DFT results

InGa4AlSb6 (P3m1), -1.5% uniaxial strain along [11-20]; MACE-MPA-0 (machine-learned potential); V/N 31 A^3/atom